Crystal; Symmetry; Method; Lowest Γ-point phonon frequency excluding acoustic modes (imaginary reported as negative) [1/cm]
WGe5C6; C222; GFN1-xTB (tight binding); 104.2